DFT results

[r2SCAN] orthorhombic Hg5 Pd6 Y1(010) surface (space group Cmmm, #65) (remark: on (010), S next to Hg and Pd, H to Pd): r2SCAN dissociative adsorption energy of H₂S (adjacent fragments) = -0.47 eV
[r2SCAN] orthorhombic Nb1 Ni6 W1(100) surface (space group Pmm2, #25) (remark: on the WNi3 side of (100), S next to Ni and W, H to Ni): r2SCAN dissociative adsorption energy of H₂S (adjacent fragments) = -3.81 eV
[r2SCAN] CaPd5Ge2 (space group Immm), (103) surface (remark: on (103), next to Ca and Pd): r2SCAN dissociative adsorption energy of H₂S (adjacent fragments) = -1.68 eV
[r2SCAN] trigonal Al1 La2 Pt6(0001) surface (space group P3̄m1, #164) (remark: on (0001), next to La and Pt): r2SCAN dissociative adsorption energy of H₂S (adjacent fragments) = -0.65 eV
[r2SCAN] NdNiRu (space group Imma), (011) surface (remark: on (011), next to Nd and Ni): r2SCAN dissociative adsorption energy of H₂S (adjacent fragments) = -3.10 eV
[r2SCAN] monoclinic Pt3 Si2 Tm1(113̄) surface (space group C2/m, #12) (remark: on (11−3), S next to Pt and Tm, H to Pt): r2SCAN dissociative adsorption energy of H₂S (adjacent fragments) = -1.89 eV
[r2SCAN] LaCoNi4 (space group Cmmm), (110) surface (remark: on the LaNi side of (110), next to La and Ni): r2SCAN dissociative adsorption energy of H₂S (adjacent fragments) = -3.41 eV
[r2SCAN] monoclinic Dy2 Ge1 Pd1(100) surface (space group P2₁/m, #11) (remark: on (100), S next to Dy, H to Dy and Pd): r2SCAN dissociative adsorption energy of H₂S (adjacent fragments) = -2.45 eV
[r2SCAN] orthorhombic Mg5 Pd6 Y1(201̄) surface (space group Cmmm, #65) (remark: on (20−1), S next to Mg and Y, H to Pd and Y): r2SCAN dissociative adsorption energy of H₂S (adjacent fragments) = -2.08 eV
[r2SCAN] MgNi3B2 (space group P6422), (10-10) surface (remark: on the MgNi side of (10−10), next to Mg and Ni): r2SCAN dissociative adsorption energy of H₂S (adjacent fragments) = -2.29 eV